We ran PBEsol + Kubo-Greenwood on randomly placed Zr atoms on Al sites in CuAl2 in I4/mcm (2.9 per 100 lattice sites, or 4% of the Al sites, atoms at rest, averaged over directions) (remark: many defects may have changed form on relaxing) and found that its residual resistivity ρ0 is 30.6 uOhm cm and its ρ_res/c (c = defect concentration) is 11 μΩ cm per % of sites.
We ran LDA + Kubo-Greenwood on PBEsol geometries on W randomly substituted for Ti in titanium disilicide in Fddd (6.2 per 100 lattice sites, or 19% of the Ti sites, atoms at rest, averaged over directions) (remark: the extrapolation to zero broadening is over 20% unsure) and found that its residual resistivity ρ0 is 35.5 uOhm cm and its ρ_res/c (c = defect concentration) is 5.7 μΩ cm per % of sites.
We ran r2SCAN + Kubo-Greenwood on PBEsol geometries on I randomly substituted for Ta in tantalum metal in Im3̄m (3.0 per 100 lattice sites, atoms at rest, averaged over directions) and found that its residual resistivity ρ0 is 22.0 uOhm cm and its ρ_res/c (c = defect concentration) is 7.3 μΩ cm per % of sites.
We ran LDA + Kubo-Greenwood on PBEsol geometries on Rh randomly substituted for Ru in ruthenium monoaluminide in Pm3̄m (6.1 per 100 lattice sites, or 12% of the Ru sites, atoms at rest, averaged over directions) and found that its residual resistivity ρ0 is 4.2 uOhm cm and its ρ_res/c (c = defect concentration) is 0.68 μΩ cm per % of sites.
When F randomly substituted for Al in aluminium in Fm3̄m (12.0 per 100 lattice sites, atoms at rest, averaged over directions) is calculated with PBEsol + Kubo-Greenwood (remark: the lattice partly rebuilt itself on relaxing), the residual resistivity ρ0 is 39.7 uOhm cm and the ρ_res/c (c = defect concentration) is 3.3 μΩ cm per % of sites.